Formula, System, Method, Maximum restoring force on AlF [eV/Å], AlF rise at max. force [angstrom], Polar angle of the AlF flight direction upon escape from the surface [degrees], Lateral kinetic energy of AlF as it clears the surface [eV], Rotation-vibration kinetic energy of the AlF fragment as it breaks free of the surface [eV], E_k(slab) when the AlF gets clear of the surface [eV]
pristine Al(111) after an uptake of 7.3 F atoms nm⁻², "recoil ejection of AlF from the surface, kick along the outward normal to the group AlF as a whole with ligands that it shared with its neighbours, which has 7 Al-Al and 1 F-Al bonds to the surface and whose Al lies 4.69 Å below the highest atom, 0.83 nm² cell at 0 K, one trajectory after a recoil of 5.364 eV", r²SCAN molecular dynamics, 2.18, 0.93, 31, 0.04, 0.35, 0.53